With DD-PBE0 on HSE06 geometries, we obtain for Al on Hf's site next to Sc on Hf's site in monoclinic HfO2 (space group P21/c) (charge -1, spin 1/2, about C1 symmetry, nucleus: Hf with 7 O at 2.03 to 2.28 Å, 3.68 Å from the atom with the most spin) (remark: this charge is never the stable one; the isotropic part lacks core polarization) an isotropic hyperfine coupling constant of ¹⁷⁷Hf of -3.08 MHz and a ¹⁷⁷Hf anisotropic hyperfine parameter b (A∥ = a + 2b) of 0.96 MHz.